Computed values

rhombohedral Na₂Mn₃VO₈ [R3̄m] was studied in TPSS, where its magnetization M equals 0.7 μB/atom.

rhombohedral CoPd [R3̄m] (+2% uniaxial strain parallel to [0001]) was studied in DFT-PBEsol, where its magnetization M equals 1.1 μB/atom. When unstrained CoPd (Fm-3m) is measured, the saturation moment per atom is 1.16 μB (extrapolated to 0 K and infinite field, magnetic induction).

Within DFT (LDA), orthorhombic MnFe₂Pt [Pmm2] (-1.5% uniaxial strain parallel to [010]) is found to have a magnetization M of 2.2 μB/atom.

Within DFT-PBEsol, a 2D sheet of VSSe (remark: doubtful) is found to have a magnetization M of 0.1 μB/atom.

monoclinic CrVCN [Cm] was studied in DFT-PBEsol (remark: not the ground state), where its magnetization M equals 0.0 μB/atom.

Within DFT-r2SCAN, monoclinic KFeSe₂ [C2/c] is found to have a magnetization M of 0.0 μB/atom.

Within DFT-PBE, monoclinic FeNi₂ZnAl₂ [Pm] (-1% uniaxial strain parallel to [001]) is found to have a magnetization M of 0.1 μB/atom.

Within AM05, hexagonal PdNi [P6̄m2] (biaxially strained by +1.5% in the (101̄0) plane, cell otherwise fixed) is found to have a magnetization M of 0.5 μB/atom.